Computed values

compound	symmetry	case	functional	remark	result
Si2GeSn	R3m	-1.5% uniaxial strain along [11-20], other dimensions held	CHGNet 0.3.0 (machine-learned potential)	doubtful: it relaxed to a cell whose proportions differ from the given one's by over 8%	energy difference ΔE with respect to the unstrained lattice 1.064 meV per atom; axial stress under uniaxial loading (tensile positive) -0.962 GPa
ordered Zr0.5Ti0.5O2	Pmn21	uniaxial strain ∥ [100]: +2%	rigid-ion Morse (force field)	-	energy difference ΔE with respect to the unstrained lattice 4.943 meV per atom; axial stress under uniaxial loading (tensile positive) 4.043 GPa
Ag6Cu8NiPt	Pm	-1.2% biaxial strain parallel to (010)	EAM (force field)	-	energy difference ΔE with respect to the unstrained lattice 2.244 meV per atom; average in-plane stress (σxx + σyy)/2 (tensile > 0) -2.123 GPa
TiTa6	R-3	+0.75% biaxial strain in the (0001) plane	EAM (force field)	-	energy difference ΔE with respect to the unstrained lattice 1.878 meV per atom; average in-plane stress (σxx + σyy)/2 (tensile > 0) 2.211 GPa
vacancy-ordered double perovskite Cs2I6Pd	-	uniaxial strain ∥ [110]: +2%	GGA-PBE	-	energy difference ΔE with respect to the unstrained lattice 0.482 meV per atom; axial stress under uniaxial loading (tensile positive) 0.166 GPa
ordered BaAl2As0.5P1.5	P21	uniaxially strained by -1.5% along [100], zero transverse strain	HSE	doubtful: it includes the strain energy of another functional's geometry	energy difference ΔE with respect to the unstrained lattice -1.240 meV per atom
ordered InAl0.5Ga0.5O3	Cm	+0.75% biaxial strain parallel to (001)	MACE-MPA-0 (machine-learned potential)	-	energy difference ΔE with respect to the unstrained lattice 1.141 meV per atom; average in-plane stress (σxx + σyy)/2 (tensile > 0) 1.923 GPa
Ag2Cu4NiPt	P4/mmm	+1.2% biaxial strain parallel to (001)	PET-OMAD-S (machine-learned potential)	-	energy difference ΔE with respect to the unstrained lattice 1.117 meV per atom; average in-plane stress (σxx + σyy)/2 (tensile > 0) 1.213 GPa
indium(III) oxide (In2O3)	P3121	(11-20) in-plane biaxial strain of +1%, no out-of-plane cell relaxation	GGA-PBEsol	-	energy difference ΔE with respect to the unstrained lattice 2.275 meV per atom; average in-plane stress (σxx + σyy)/2 (tensile > 0) 3.360 GPa
ordered Hf0.5Zr0.5Se1.5Te0.5	-	two-dimensional (2D) nanosheet, biaxial strain ε∥ = +1%	PET-OMAD-S (machine-learned potential)	-	energy difference ΔE with respect to the unstrained lattice 1.521 meV per atom; average in-plane stress σ2D (+ tensile, − compressive) 0.593 N/m
Cd2SeTe	P3m1	-3% biaxial strain in the (0001) plane	GGA-PBE	-	energy difference ΔE with respect to the unstrained lattice 14.02 meV per atom; average in-plane stress (σxx + σyy)/2 (tensile > 0) -2.280 GPa
AgMo	P4/mmm	(001) in-plane biaxial strain of +2.4%, no out-of-plane cell relaxation	AM05	doubtful	energy difference ΔE with respect to the unstrained lattice 28.21 meV per atom
ordered Hf0.5Zr0.25Ti0.25O2	Pm	(001) in-plane biaxial strain of +3%, no out-of-plane cell relaxation	MACE-MPA-0 (machine-learned potential)	-	energy difference ΔE with respect to the unstrained lattice 18.38 meV per atom; average in-plane stress (σxx + σyy)/2 (tensile > 0) 7.839 GPa
ordered Hf0.5Ti0.5O2	Pmmm	[001]–[100] shear strain: +4.5%	r²SCAN	-	energy difference ΔE with respect to the unstrained lattice 7.950 meV per atom; σ_shear 4.931 GPa
Ni2AgSn	Fm-3m	+1.6% biaxial strain in the (111) plane	PET-OMat-S (machine-learned potential)	-	energy difference ΔE with respect to the unstrained lattice 5.569 meV per atom; average in-plane stress (σxx + σyy)/2 (tensile > 0) 3.716 GPa
ZrO2	P42/nmc	+0.75% biaxial strain in the (110) plane	GGA-PBEsol	-	energy difference ΔE with respect to the unstrained lattice 1.461 meV per atom; average in-plane stress (σxx + σyy)/2 (tensile > 0) 2.965 GPa